DFT results

a-GaZnO (Ga:Zn = 2:1), O atom (bonded to 1 Ga and 3 Zn; 3.67 Å from the defect) at interstitial H (charge -1; as a hydroxyl; nearest metals Ga at 2.5 Å, Zn at 2.5 Å, Ga at 2.5 Å, Ga at 2.7 Å and Ga at 2.8 Å) / HSE06 on r2SCAN geometries (remark: such values missed their lab check; a learned potential made the glass; metals trap two of the electrons) / C_Q (e²qQ/h) of ¹⁷O 2.36 MHz
amorphous 2:3:1 indium-gallium-zinc oxide, O atom (neighbours Ga at 1.83 Å (which has 4 O), Ga at 1.91 Å (5 O), Zn at 1.91 Å (4 O); 1.79 Å from the defect) at an O vacancy (charge +2; the missing O was bonded to 1 In, 1 Ga and 1 Zn; nearest metals Zn at 1.7 Å, Ga at 1.9 Å, In at 2.3 Å, Ga at 3.5 Å and Ga at 3.8 Å) / r²SCAN (remark: such values missed their lab check; a learned potential made the glass) / C_Q (e²qQ/h) of ¹⁷O 5.11 MHz / ηQ 0.48
amorphous 1:4:1 indium-gallium-zinc oxide, O atom (bonded to 1 In and 2 Ga; 3.42 Å from the defect) at interstitial H (charge -1; as H on metal; nearest metals Ga at 1.7 Å, Zn at 1.9 Å, Zn at 2.6 Å, Ga at 3.1 Å and Ga at 3.3 Å) / HSE06 on r2SCAN geometries (remark: such values missed their lab check; a learned potential made the glass; usually not the lowest form at this charge) / C_Q (e²qQ/h) of ¹⁷O 5.65 MHz
a-InGaO (In:Ga = 1:1), O atom (bonded to 1 In and 2 Ga; 3.93 Å from the defect) at an O vacancy holding one H (charge +1; as H on metal; the missing O was bonded to 1 In and 2 Ga; nearest metals Ga at 1.9 Å, In at 2.2 Å, Ga at 2.4 Å, Ga at 2.9 Å and Ga at 3.5 Å) / r²SCAN (remark: such values missed their lab check; a learned potential made the glass) / C_Q (e²qQ/h) of ¹⁷O 5.63 MHz / ηQ 0.35